At the r2SCAN+U level, Ni3(PO4)2 (nickel(II) phosphate) (Cmce, orthorhombic) (remark: the crystal is unstable) shows an energy cost of O2 loss of 5.11 eV per molecule.

According to r2SCAN, Ra6Bi2O11 (P1) has an energy cost of O2 loss of 2.16 eV per molecule and a mass loss as O2 in the first decomposition step of 0.8 %.

At the r2SCAN+U level, kotoite-type cobalt orthoborate (remark: the crystal is unstable) shows an energy cost of O2 loss of 4.83 eV per molecule.

According to r2SCAN, CsRb2NaRu2O8 (P-3m1, trigonal) has an energy cost of O2 loss of 1.79 eV per molecule and a mass loss as O2 in the first decomposition step of 0.8 %.

According to r2SCAN, double perovskite strontium iron tungstate (species: O2, start: crystal) (remark: the crystal is unstable) has an energy cost of O2 loss of 5.84 eV per molecule.

According to r2SCAN+rVV10, α-tin monoxide (remark: the crystal is unstable) has an energy cost of O2 loss of 5.70 eV per molecule.

At the r2SCAN level, CaSn2O4 (Imma) (remark: the crystal is unstable) shows an energy cost of O2 loss of 3.94 eV per molecule.